Within DFT (r2SCAN), In3Np [#221] is found to have a reflectance at 450 nm of 61 %, a reflectance at 550 nm of 67 %, a reflectance at 633 nm of 68 % and a reflectance at 650 nm of 68 %.